Within HSE06-D3(BJ)//r2SCAN+rVV10, the etch step (*NH)SiF3 + H2O(g) → *NH2 + SiF3(OH)(g) (H2O breaking the last Si-N back bond) on α-cristobalite SiO₂(101) surface with 4.9 single silanols/nm² (1.63 nm² surface cell) (remark: r2SCAN+rVV10 missed its lab check on barriers) is found to have an activation barrier (from the adsorbed state) of 1.41 eV, a transition-state energy (relative to the separated reactants) of 0.63 eV and a reverse barrier (from the adsorbed products) of 1.71 eV.
The etch step (*Si)2(*SiCl)Si• + SF6(g) → (*Si)2(*SiCl)SiF + SF5(g) (the dangling bond taking F from SF6) on dimerized Si(100)-(2×1) with one terminal Si-Cl bond per dimer atom (1.18 nm² surface cell) was studied in HSE06-D3(BJ)//r2SCAN+rVV10 (remark: this method missed its lab check on barriers; semilocal DFT tends to lower or remove radicals' barriers), where its activation barrier (from the adsorbed state) equals 0.62 eV, its transition-state energy (relative to the separated reactants) equals 0.39 eV, its reverse barrier (from the adsorbed products) equals 1.94 eV and its overall barrier (largest rise from any state to a later one, desorption included) equals 0.62 eV.